DFT results

Within r2SCAN+rVV10, a wurtzite-type Al0.67Sc0.33N(0001) capacitor with Ti-terminated TiN(111) electrodes at zero bias (8 cation planes thick, ordered alloy with zigzag chains of the rarer cation, rock-salt TiN strained to fit the film, abrupt single-domain model, with W in place of the metal of the electrode's first plane at its top interface, polarized away from the top interface, at the interface that the polarization points away from) (remark: not checked against measurements; the electrode is strained by up to 5.6%; an electrode reconstructed) is found to have an areal density of contacts from the film's Sc to the electrode's W of 14.5 per nm², a shortest length of contacts from the film's Sc to the electrode's W of 2.72 Å and a mean length of contacts from the film's Sc to the electrode's W of 3.20 Å.